PBEsol run on Ga4Sb3As (P-43m), -2% uniaxial strain along [001] finished: cell volume per atom = 27 Å³ per atom